DFT results

Formula  Symmetry  Functional  Magnetic moment per atom [μ_B/atom]
monoclinic Br4CsO2PuRb  Cm  TASK  0.22